Calculated properties

the gas-phase dissociation WF5(NCO) → WF4(NCO) + F by PBE0-D3(BJ)//ωB97X-D3(BJ) (remark: not checked against measurements) -> energy required to break the bond at T = 0 K 4.77 eV
gas-phase dissociation Al(EtCp)Me → AlMe + EtCp by B2GP-PLYP-D3(BJ)//ωB97X-D3(BJ) (remark: not checked against measurements) -> energy required to break the bond at T = 0 K 1.98 eV
the gas-phase dissociation EtPO3H2 → CH3CH2PO2OH + H, parent molecule: ethylphosphonic acid by ωB97M-V//ωB97X-D3(BJ) (remark: not checked against measurements) -> energy required to break the bond at T = 0 K 4.85 eV
gas-phase dissociation GeH3Me → GeH3 + CH3 by ωB97M-V//ωB97X-D3(BJ) (remark: not checked against measurements) -> energy required to break the bond at T = 0 K 3.31 eV